Q: What does DFT (r2SCAN) give for the (100) surface plane of WMnNi$_2$ intermetallic (space group I4/mmm) (7.1 Å thick film)?
A: The density of states N(E) averaged over approximately E$_F$ ± 0.2 eV is 0.643 states/eV per atom, the spin polarization near the Fermi level is -33.36 % and the maximum atom-resolved spin moment is 4.023 μ_B.

Q: What does optB86b-vdW give for the L12 PdCu$_3$ (311) surface (space group Pm$\bar{3}$m) (6.6 Å thick film) (remark: doubtful)?
A: The density of states N(E) averaged over approximately E$_F$ ± 0.2 eV is 0.355 states/eV per atom.

Task: estimate the TM result for the (101) surface plane of Ag$_4$Al$_3$ intermetallic (space group I4/mmm) (8.5 Å thick film).
Answer: density of states N(E) averaged over approximately E$_F$ ± 0.2 eV 0.349 states/eV per atom

Task: estimate the DFT (LDA) result for MnIr$_3$ intermetallic (space group P$\bar{6}$m2).
Answer: density of states N(E) averaged over approximately E$_F$ ± 0.2 eV 0.861 states/eV per atom and average band velocity magnitude at E$_F$ 4.811 10⁵ m/s

Q: What does r2SCAN+D3(BJ)+SOC give for the (100) surface plane of titanium vanadium arsenide (TiVAs) (space group P4/nmm) (7.1 Å thick film)?
A: The density of states N(E) averaged over approximately E$_F$ ± 0.2 eV is 0.686 states/eV per atom.

Task: estimate the hybrid DFT (HSE06) result for hafnium iridium aluminum silicide (Hf$_3$IrAl$_3$Si$_2$) (space group P$\bar{6}$2m).
Answer: density of states N(E) averaged over approximately E$_F$ ± 0.2 eV 0.417 states/eV per atom

Task: estimate the optB86b-vdW result for IrCu$_8$ intermetallic (space group I4/mmm).
Answer: density of states N(E) averaged over approximately E$_F$ ± 0.2 eV 0.453 states/eV per atom

Q: What does optB88-vdW give for Hf$_2$TiRh$_3$ intermetallic (space group P4/mmm)?
A: The density of states N(E) averaged over approximately E$_F$ ± 0.2 eV is 1.023 states/eV per atom.

Q: What does DFT-PBEsol give for the (110) surface plane of Sr$_2$Ca$_2$Mg intermetallic (space group I4/mmm) (8.8 Å thick film) (remark: doubtful)?
A: The density of states N(E) averaged over approximately E$_F$ ± 0.2 eV is 1.296 states/eV per atom.

Q: What does vdW-DF-cx give for the (001) surface plane of Ti$_2$Pt$_3$ intermetallic (space group Cmcm) (4.6 Å thick film)?
A: The density of states N(E) averaged over approximately E$_F$ ± 0.2 eV is 0.741 states/eV per atom.

Task: estimate the DFT (r2SCAN) result for the (101) surface plane of BaPd$_2$Au$_4$ intermetallic (space group I4/mmm) (12.9 Å thick film) (remark: doubtful).
Answer: density of states N(E) averaged over approximately E$_F$ ± 0.2 eV 0.332 states/eV per atom

Task: estimate the EV93 result for Ru$_2$PtGa$_3$ intermetallic (space group Cmmm).
Answer: density of states N(E) averaged over approximately E$_F$ ± 0.2 eV 0.221 states/eV per atom

Q: What does hybrid DFT (HSE06) give for the (10$\bar{1}$0) surface plane of Ca$_2$RhAl$_3$ intermetallic (space group P6$_3$/mmc) (9.6 Å thick film)?
A: The density of states N(E) averaged over approximately E$_F$ ± 0.2 eV is 0.414 states/eV per atom.

Q: What does hybrid DFT (HSE06) give for the In$_3$Se$_2$S$_2$ (110) surface (space group C2/m) (7.4 Å thick film)?
A: The density of states N(E) averaged over approximately E$_F$ ± 0.2 eV is 0.334 states/eV per atom.

Task: estimate the hybrid DFT (HSE06) result for the (100) surface of BaIrNiAs2 (space group I-4m2) (10.0 Å film).
Answer: density of states N(E) averaged over approximately E$_F$ ± 0.2 eV 0.426 states/eV per atom

Task: estimate the DFT-PBEsol result for the (110) surface plane of Sc$_2$PdCu intermetallic (space group P4/mmm) (4.6 Å thick film).
Answer: density of states N(E) averaged over approximately E$_F$ ± 0.2 eV 0.911 states/eV per atom

Task: estimate the DFT (LDA) result for the (11-20) surface of WTi2SiC4 (space group P3m1) (8.1 Å film).
Answer: density of states N(E) averaged over approximately E$_F$ ± 0.2 eV 0.419 states/eV per atom

Task: estimate the SOGGA result for the (0001) surface plane of Co$_3$Ga$_2$Al$_2$ intermetallic (space group R$\bar{3}$m) (12.8 Å thick film).
Answer: density of states N(E) averaged over approximately E$_F$ ± 0.2 eV 0.730 states/eV per atom

Task: estimate the hybrid DFT (HSE06) result for the (100) surface of CaCo2Si2N (space group I4/mmm) (3.7 Å film).
Answer: density of states N(E) averaged over approximately E$_F$ ± 0.2 eV 0.298 states/eV per atom and maximum atom-resolved spin moment 1.537 μ_B

Task: estimate the DFT (LDA) result for the (110) surface plane of CoSn$_4$ intermetallic (space group Ccce) (5.4 Å thick film).
Answer: density of states N(E) averaged over approximately E$_F$ ± 0.2 eV 0.674 states/eV per atom

Q: What does DFT (r2SCAN) give for alpha′-Ag$_3$In (space group Pm$\bar{3}$m)?
A: The density of states N(E) averaged over approximately E$_F$ ± 0.2 eV is 0.285 states/eV per atom and the average band velocity magnitude at E$_F$ is 13.07 10⁵ m/s.

Q: What does DFT (r2SCAN) give for Ir$_2$Co$_5$ intermetallic (space group C2/m)?
A: The density of states N(E) averaged over approximately E$_F$ ± 0.2 eV is 0.797 states/eV per atom, the spin polarization near the Fermi level is -63.50 % and the maximum atom-resolved spin moment is 2.040 μ_B.

Q: What does hybrid DFT (HSE06) give for a (100) film of LaAu3Al3 (about 9 Å thick (on the ordered crystal's own axes), with Ga for the outermost Al)?
A: The density of states N(E) averaged over approximately E$_F$ ± 0.2 eV is 0.345 states/eV per atom.

Task: estimate the hybrid DFT (HSE06) result for the (100) surface plane of NbZnGa intermetallic (space group P4/nmm) (9.2 Å thick film).
Answer: density of states N(E) averaged over approximately E$_F$ ± 0.2 eV 0.445 states/eV per atom